Relaxed structures from a DFT study of the reaction WOCl4* → WOCl3* + Cl* on Si-terminated tetragonal WSi2(112) precovered with 7.2 H per nm²

They can include metastable forms and reference structures, such as a clean host or a free molecule. Learned potentials proposed many of the starting structures, and made any amorphous part.

A slab (H9Si60W24), relaxed in rev-vdW-DF2 with the first 48 atoms held:
93
Lattice="12.8777 0 0 -3.2607 9.6582 0 0 0 27.5" pbc="T T F"
Si 3.079 3.092 6
Si 9.518 3.092 6
Si -0.154 6.311 6
Si 6.285 6.311 6
Si 3.051 9.531 6
Si 9.49 9.531 6
Si 5.51 2.3 6.67
Si 11.949 2.3 6.67
Si 2.276 5.519 6.67
Si 8.715 5.519 6.67
Si -0.957 8.739 6.67
Si 5.482 8.739 6.67
W 1.479 1.485 7.322
W 7.918 1.485 7.322
W 4.685 4.705 7.322
W 11.124 4.705 7.322
W 1.451 7.924 7.322
W 7.89 7.924 7.322
Si 3.887 0.671 7.973
Si 10.326 0.671 7.973
Si 0.654 3.89 7.973
Si 7.093 3.89 7.973
Si 3.86 7.109 7.973
Si 10.299 7.109 7.973
Si 3.085 3.098 8.643
Si 9.524 3.098 8.643
Si -0.148 6.317 8.643
Si 6.29 6.317 8.643
Si 3.057 9.537 8.643
Si 9.496 9.537 8.643
W 5.493 2.283 9.294
W 11.932 2.283 9.294
W 2.26 5.503 9.294
W 8.699 5.503 9.294
W -0.973 8.722 9.294
W 5.465 8.722 9.294
Si 1.462 1.468 9.946
Si 7.901 1.468 9.946
Si 4.668 4.688 9.946
Si 11.107 4.688 9.946
Si 1.435 7.907 9.946
Si 7.874 7.907 9.946
Si 3.893 0.676 10.616
Si 10.332 0.676 10.616
Si 0.66 3.896 10.616
Si 7.099 3.896 10.616
Si 3.866 7.115 10.616
Si 10.304 7.115 10.616
W 3.075 3.096 11.3
W 9.508 3.086 11.304
W -0.159 6.315 11.325
W 6.277 6.305 11.312
W 3.073 9.518 11.292
W 9.473 9.518 11.305
Si 5.507 2.287 11.892
Si 11.938 2.282 11.877
Si 2.241 5.538 11.851
Si 8.696 5.516 11.888
Si -0.95 8.708 11.911
Si 5.47 8.741 11.89
Si 1.457 1.456 12.684
Si 4.709 4.655 12.739
Si 11.084 4.663 12.696
Si 1.465 7.947 12.671
Si 7.899 1.439 12.795
Si 7.892 7.901 12.767
W 3.898 0.679 13.131
W 0.666 3.906 13.174
W 7.107 3.899 13.24
W 3.885 7.137 13.25
W 10.325 7.118 13.248
W 10.352 0.693 13.26
Si 3.077 2.913 13.937
Si 9.508 3.071 13.889
Si -0.254 6.2 13.915
Si 6.31 6.257 13.89
Si 2.99 9.457 13.911
Si 9.479 9.516 13.893
Si 2.633 5.205 14.24
Si 12.027 2.387 14.389
Si 5.753 2.094 14.51
Si 8.924 5.394 14.519
Si 5.739 8.549 14.524
Si -1.082 9.05 14.529
H 0.692 7.162 14.657
H 10.089 0.492 14.983
H 6.944 3.655 14.967
H 3.84 6.817 14.992
H 10.125 6.963 14.98
H 5.626 2.107 16.006
H 8.796 5.375 16.013
H 5.616 8.55 16.019
H -1.097 8.872 16.027
